First-principles data

When a (110)-oriented orthorhombic Pd3Sr2 surface [Cmce] (t_film = 9.7 Å) is calculated with HSE06, the vacuum work function is 3.03 eV.